## dissociation of adsorbed CF2CO into adsorbed CFCO and F on Ru(0001)
harmonic transition-state theory on rev-vdW-DF2 results
remark: this method missed its lab check on barriers
log10(k1/s⁻¹), forward step, T = 200 °C: 9.3
log10(k1/s⁻¹), forward step, T = 300 °C: 10.0
log10(k1/s⁻¹), forward step, T = 400 °C: 10.4
log₁₀(k_−1/s⁻¹), reverse step, per site with θ = 1 for each reacting adsorbate, T = 300 °C: 2.3
log10 of the reaction probability per gas-surface collision at 300 °C: 0.0